Simulation summary

crystal	system	theory	remark	migration energy of the substitutional lanthanum–rhodium vacancy complex along [-101] [eV]	migration energy of the substitutional lanthanum–rhodium vacancy complex along [1-21] [eV]
La diffusion along the coincidence interface of Rh(111) with Al-terminated α-Al2O3(0001)	matched at 3:1 surface cells, rotated by 30°, Al2O3 strained by -2.2% and -2.2%	DFT (PBEsol)	the same calculation in r2SCAN missed its lab check; an idealized interface; the cell's two interfaces act on each other across the thin layer	2.67	2.67